DFT-LDA gives a substitutional hydrogen impurity at the oxygen site (site 2 of 3) in theta-Al₂O₃ (1 in 36) (remark: doubtful: it includes the strain energy of another functional's geometry) a substitution energy of 8.49 eV.

GAM gives Cr substituting for Mn (site 2 of 2) in MnSb2Te4 (P-1) (1 in 4) (remark: not the ground state; doubtful: it includes the strain energy of another functional's geometry) a substitution energy of 0.64 eV.

rVV10 gives Sn substituting for V in 1T-VS2 (P-3m1) (1 in 9) a substitution energy of 2.35 eV.

WC gives a substitutional sodium impurity at the strontium site (next to 3 Au and 4 Cu) in AuCuSr₂ (P2₁/m, no. 11) (1 in 16) (remark: doubtful: it includes the strain energy of another functional's geometry) a substitution energy of 0.89 eV.

MS-B86bl predicts that a substitutional zinc impurity at the nickel site (site 2 of 3) in Ga₃Ni₄SnSr₂ (C222, no. 21) (1 in 12) (remark: doubtful: it includes the strain energy of another functional's geometry) has a substitution energy of 0.19 eV.

PET-MAD-S 1.6 (machine-learned potential) predicts that a substitutional germanium impurity at the antimony site (3-fold site) in BaSb₃ (C2/m, no. 12) (1 in 24) has a substitution energy of 0.39 eV.

PET-OMat-S (machine-learned potential) predicts that a substitutional platinum impurity at the nickel site in GeNiPd (P4/nmm, no. 129) (1 in 8) has a substitution energy of 0.09 eV.

DFT (PBEsol) gives a substitutional chlorine impurity at the sulfur site (next to 1 Li) in Li₂S₄ThTl₂ (C2/m, no. 12) (1 in 16) a substitution energy of 0.38 eV.